Simulation summary

With r2SCAN, we obtain for tetragonal Rh₂SrB₂ [I4/mmm, tetragonal] a formation energy of -0.61 eV per atom.